{"formula": "CoCuHf₂Sn₂", "sg": "P3m1", "xc": "r2SCAN meta-GGA", "optical absorption per unit volume of a small spherical particle in water between 400 and 700 nm [μm²/μm³]": 10, "optical absorption per unit volume of a small spherical particle in water between 700 and 1350 nm [μm²/μm³]": 3.5}
{"formula": "PdCuGa6", "sg": "C2/m", "xc": "r2SCAN meta-GGA", "optical absorption per unit volume of a small spherical particle in water between 400 and 700 nm [μm²/μm³]": 9.6, "optical absorption per unit volume of a small spherical particle in water between 700 and 1350 nm [μm²/μm³]": 3.2}
{"formula": "Ga₃ScTi₃", "sg": "P6₃/m", "xc": "r2SCAN meta-GGA", "optical absorption per unit volume of a small spherical particle in water between 400 and 700 nm [μm²/μm³]": 13, "optical absorption per unit volume of a small spherical particle in water between 700 and 1350 nm [μm²/μm³]": 4.6}
{"formula": "NbZr₃", "sg": "Cmcm", "xc": "r2SCAN meta-GGA", "optical absorption per unit volume of a small spherical particle in water between 400 and 700 nm [μm²/μm³]": 12, "optical absorption per unit volume of a small spherical particle in water between 700 and 1350 nm [μm²/μm³]": 3.4}